Simulation summary

Mg2SeS [R-3m] (temperature: 300) was studied in r2SCAN+rVV10, where its LTC in the direction of easiest heat flow at room temperature from the phonon Boltzmann equation at the r2SCAN level equals 6.00 W/m-K, its average lattice thermal conductivity κL at room temperature without isotope scattering (Boltzmann transport equation, r2SCAN) equals 6.19 W/m-K, its fractional four-phonon contribution to the inverse lifetime of heat-carrying phonons at room temperature from Boltzmann transport theory at the r2SCAN level equals 11.3 %, its Λ50 at room temperature (phonon BTE, r2SCAN) equals 15.1 nm, its lattice thermal conductivity along the a axis at room temperature from the Boltzmann transport equation with r2SCAN equals 6.00 W/m-K and its b-axis lattice thermal conductivity at room temperature from the Boltzmann transport equation with r2SCAN equals 6.00 W/m-K.
Within r2SCAN+rVV10, In4TeSe2 [No. 58] is found to have a LTC in the direction of easiest heat flow at room temperature from the phonon Boltzmann equation at the r2SCAN level of 1.20 W/m-K.
Within r²SCAN, BeGeP2 [No. 115] is found to have a LTC in the direction of easiest heat flow at room temperature from the phonon Boltzmann equation at the r2SCAN level of 96.76 W/m-K and a lattice thermal conductivity enhancement on isotopic purification at room temperature (r2SCAN) of 34.1 %.
zinc-blende ZnPo (temperature: 300) was studied in r2SCAN+rVV10, where its LTC in the direction of easiest heat flow at room temperature from the phonon Boltzmann equation at the r2SCAN level equals 10.84 W/m-K, its average lattice thermal conductivity κL at room temperature without isotope scattering (Boltzmann transport equation, r2SCAN) equals 11.00 W/m-K, its fractional four-phonon contribution to the inverse lifetime of heat-carrying phonons at room temperature from Boltzmann transport theory at the r2SCAN level equals 44.4 %, its Λ50 at room temperature (phonon BTE, r2SCAN) equals 238.9 nm, its lattice thermal conductivity along the a axis at room temperature from the Boltzmann transport equation with r2SCAN equals 10.84 W/m-K and its b-axis lattice thermal conductivity at room temperature from the Boltzmann transport equation with r2SCAN equals 10.84 W/m-K.